DFT results

the reaction TiI4(g) + 4 SiH2Cl2(g) → TiSi2(s) + 2 SiI2(g) + 8 HCl(g) was studied in optB88-vdW//rev-vdW-DF2 (remark: this method missed its lab check, putting depositions too far uphill), where its electronic contribution to the reaction energy equals 9.39 eV, its free energy change of the reaction at 200 °C, 1 bar of each gas equals 6.05 eV, its free energy change of the reaction at 300 °C, 1 bar of each gas equals 5.40 eV and its free energy change of the reaction at 400 °C, 1 bar of each gas equals 4.75 eV.